DFT results

We ran r2SCAN+rVV10 on Cl6Na2Ti [#148] and found that its average QTAIM charge of Na is 0.89 e, its average QTAIM charge of Ti is 2.12 e and its average QTAIM charge of Cl is -0.65 e.

When Nb2Ni2Rh [#127] is calculated with r2SCAN, the average QTAIM charge of Nb is 1.33 e, the average QTAIM charge of Ni is -0.89 e and the average QTAIM charge of Rh is -0.86 e.

When AuPtZn2 [#25] is calculated with r2SCAN, the average QTAIM charge of Pt is -0.75 e, the average QTAIM charge of Au is -0.53 e and the average QTAIM charge of Zn is 0.64 e.

We ran r2SCAN on Fe4MnNb [#216] and found that its average QTAIM charge of Nb is 0.99 e, its average QTAIM charge of Mn is 0.38 e and its average QTAIM charge of Fe is -0.34 e.

We ran r2SCAN on BiIn3Na4S8 [#166] and found that its average QTAIM charge of Na is 0.86 e, its average QTAIM charge of Bi is 1.40 e, its average QTAIM charge of In is 1.45 e and its average QTAIM charge of S is -1.15 e.

When CaLaCo4Si2 [P-6m2] is calculated with r2SCAN, the average QTAIM charge of Ca is 1.38 e, the average QTAIM charge of La is 1.37 e, the average QTAIM charge of Co is -0.46 e and the average QTAIM charge of Si is -0.46 e.

When Cs2K3NpO6 [#12] is calculated with r2SCAN, the average QTAIM charge of Cs is 0.82 e, the average QTAIM charge of K is 0.84 e, the average QTAIM charge of Np is 2.85 e and the average QTAIM charge of O is -1.17 e.

We ran r2SCAN+U on CeNpO6Tl2 [#225] and found that its average QTAIM charge of Tl is 0.76 e, its average QTAIM charge of Ce is 2.42 e, its average QTAIM charge of Np is 2.84 e and its average QTAIM charge of O is -1.13 e.

We ran r2SCAN+rVV10 on C16H20AuN4NaO4S6 [P-1] and found that its average QTAIM charge of Na is 0.89 e, its average QTAIM charge of Au is 0.41 e, its average QTAIM charge of C is 0.21 e, its average QTAIM charge of O is -1.18 e, its average QTAIM charge of N is -1.37 e and its average QTAIM charge of H is 0.15 e.

When Ca3Mg4Y [#123] is calculated with r2SCAN, the average QTAIM charge of Ca is 1.20 e, the average QTAIM charge of Y is 0.91 e and the average QTAIM charge of Mg is -1.13 e.

We ran r2SCAN+rVV10 on C14H8Cl2N2O2 [P21/c] and found that its average QTAIM charge of C is 0.21 e, its average QTAIM charge of H is 0.10 e, its average QTAIM charge of O is -1.18 e, its average QTAIM charge of N is -0.48 e and its average QTAIM charge of Cl is -0.25 e.

When MgPd2Sc2 [#71] is calculated with r2SCAN, the average QTAIM charge of Sc is 1.52 e, the average QTAIM charge of Mg is 1.43 e and the average QTAIM charge of Pd is -2.23 e.

We ran r2SCAN on C2Ti2V [#63] and found that its average QTAIM charge of Ti is 1.36 e, its average QTAIM charge of V is 1.27 e and its average QTAIM charge of C is -1.99 e.

When half-Heusler YPdSb [F-43m] is calculated with r2SCAN, the average QTAIM charge of Y is 1.74 e, the average QTAIM charge of Pd is -1.05 e and the average QTAIM charge of Sb is -0.69 e.

We ran r2SCAN on skutterudite P3Rh and found that its average QTAIM charge of Rh is 0.02 e and its average QTAIM charge of P is -0.01 e.

We ran r2SCAN on MnS4Zn3 [#31] and found that its average QTAIM charge of Zn is 0.97 e, its average QTAIM charge of Mn is 1.23 e and its average QTAIM charge of S is -1.04 e.

We ran r2SCAN+rVV10 on KBr7 [Cmcm] and found that its average QTAIM charge of K is 0.86 e and its average QTAIM charge of Br is -0.12 e.

When GaHf4Si [#124] is calculated with r2SCAN, the average QTAIM charge of Hf is 0.81 e, the average QTAIM charge of Ga is -1.50 e and the average QTAIM charge of Si is -1.72 e.

We ran r2SCAN on CrPt3Si4Y2 [#115] and found that its average QTAIM charge of Y is 1.80 e, its average QTAIM charge of Cr is 0.63 e, its average QTAIM charge of Pt is -2.17 e and its average QTAIM charge of Si is 0.57 e.

When La3Sb2Y [#71] is calculated with r2SCAN+rVV10, the average QTAIM charge of La is 1.00 e, the average QTAIM charge of Y is 0.87 e and the average QTAIM charge of Sb is -1.93 e.

We ran r2SCAN on PdSi2Y3 [#62] and found that its average QTAIM charge of Y is 1.61 e, its average QTAIM charge of Pd is -1.43 e and its average QTAIM charge of Si is -1.69 e.

We ran r2SCAN on CaF6Rb2Zn [#225] and found that its average QTAIM charge of Rb is 0.90 e, its average QTAIM charge of Ca is 1.66 e, its average QTAIM charge of Zn is 1.51 e and its average QTAIM charge of F is -0.83 e.

We ran r2SCAN on AuFNi [#31] and found that its average QTAIM charge of Ni is 0.98 e, its average QTAIM charge of Au is -0.24 e and its average QTAIM charge of F is -0.74 e.

When I8In2Sn [#12] is calculated with r2SCAN+rVV10, the average QTAIM charge of In is 1.14 e, the average QTAIM charge of Sn is 0.98 e and the average QTAIM charge of I is -0.41 e.

When CaGe2Pt [#63] is calculated with r2SCAN, the average QTAIM charge of Ca is 1.41 e, the average QTAIM charge of Pt is -1.27 e and the average QTAIM charge of Ge is -0.07 e.

We ran r2SCAN on LaNiRuSi2 [#119] and found that its average QTAIM charge of La is 1.52 e, its average QTAIM charge of Ni is -0.39 e, its average QTAIM charge of Ru is -1.11 e and its average QTAIM charge of Si is -0.01 e.

When KCa(CO3)2 [C2/c] is calculated with r2SCAN, the average QTAIM charge of K is 0.89 e, the average QTAIM charge of Ca is 1.68 e, the average QTAIM charge of C is 2.40 e and the average QTAIM charge of O is -1.23 e.

When Ge4La2Pd3Ti [#115] is calculated with r2SCAN, the average QTAIM charge of La is 1.59 e, the average QTAIM charge of Ti is 1.30 e, the average QTAIM charge of Pd is -0.87 e and the average QTAIM charge of Ge is -0.46 e.

We ran r2SCAN+rVV10 on Mo2Te3S [P3m1] and found that its average QTAIM charge of Mo is 0.83 e, its average QTAIM charge of Te is -0.30 e and its average QTAIM charge of S is -0.76 e.

When FeTeS [Pmn21] is calculated with r2SCAN, the average QTAIM charge of Fe is 0.52 e, the average QTAIM charge of Te is 0.18 e and the average QTAIM charge of S is -0.70 e.

We ran r2SCAN on Rb2YZn3F12 [R-3m] and found that its average QTAIM charge of Rb is 0.94 e, its average QTAIM charge of Y is 2.39 e, its average QTAIM charge of Zn is 1.63 e and its average QTAIM charge of F is -0.76 e.

We ran r2SCAN on Au3RhZn7 [#63] and found that its average QTAIM charge of Rh is -0.65 e, its average QTAIM charge of Au is -0.68 e and its average QTAIM charge of Zn is 0.38 e.